Computed values

At the HSE level, ordered Mg0.5Zn0.5O [Pmc21] shows a calculated band gap of 3.84 eV. When Mg0.5Zn0.5O (alloy) is measured, the band gap is 4.5 eV (film, metastable solid solution). At the r²SCAN level, SrLu3Zr8N12 [P2/m] shows a shear modulus of 157 GPa and a Young's modulus of 382 GPa. At the r2SCAN+rVV10 level, LuAcS3 [Pnma] shows an electron mass in the lightest direction of 0.84 mₑ, an electron mass in the heaviest direction of 2.02 mₑ, an electrons' distance to the next band at their edge of 0.14 eV, an electrons' least distance to the next band, among the states near their edge of 0.05 eV, a distance from the electrons' edge to the other spin's of 0.00 eV and a hole mass in the lightest direction of 0.31 mₑ. According to r²SCAN, CaIr2Be2(101) [I4/mmm] has a work function of 2.72 eV. At the r²SCAN level, Tl2SiO3 [P4/n] shows a density of 6.27 g/cm³ and a cohesive energy of 4.77 eV/atom. According to r2SCAN0, strontium dioxide (SrO2) [I4/mmm] has a calculated band gap of 5.63 eV. According to r2SCAN+rVV10, EuGe15SiTe31 [P1] has an energy above competing phases of 50 meV/atom. According to r2SCAN+rVV10, CdSe2 [Pnnm] has an energy of formation of -0.43 eV per atom. According to r²SCAN, KBa7MgAl12SbO24 [R3m] has a net moment of 0.00 μB per atom. According to r²SCAN, Zr2RhPt7(010) [Cmmm] has a work function of 4.93 eV. According to HSE, Na2Mg5Al18O32F2 [R-3m] has a calculated least direct gap of 5.77 eV. At the r2SCAN+rVV10 level, Ni5CuZnGa2As [R3m] shows an energy of formation of -0.24 eV per atom. At the r2SCAN+rVV10 level, rock-salt titanium(III) nitride(100) [Fm-3m] shows a surface energy of 1.82 J/m². According to r2SCAN+rVV10, Na7Mg8CdOF23 [Pm] has a depth of the self-trapped hole's level of 3.34 eV and a hole self-trapping energy of 1.64 eV. According to r²SCAN, Mn7W(PO4)12 [P1] has a shear modulus of 64 GPa and a Young's modulus of 151 GPa. According to r²SCAN, CaBi2O6 [P-31m] has a density of 6.94 g/cm³, an energy above competing phases of 28 meV/atom and a cohesive energy of 4.11 eV/atom.